{"formula": "clean Cu₂O(111)", "case": "O atom (bonded to H and C; donating an H bond to O) of intact adsorbed acetic acid, adsorbed at an areal density of 0.81/nm²", "xc": "r2SCAN ΔSCF on r2SCAN+rVV10 geometries", "remark": "its lab check passed, but had no case like this; another termination may be more stable; the surface is metastable, as it has a lower form; includes a rearrangement of the slab", "ΔBE_initial(O 1s) vs. substrate peak [eV]": 0.76}